Calculated properties

formula, space group, case, method, "shortest Sc–O bond length, q = 0 [Å]", scandium displacement from the lattice site in the 0 charge state [Å]
α-Ga2O3, R-3c, Sc on Ga's site, DD-RSH-CAM, 2.01, 0.03